Computed values

[ωB97M-V//r2SCAN+rVV10] SiH3(NMe2) adsorbed on amorphous SiO2 with 4.1 Si-CH3 per nm², 0.69 intact molecules per nm² (remark: not checked against measurements; one small patch, and a learned potential made the glass): adsorption energy (negative if bound) = -0.58 eV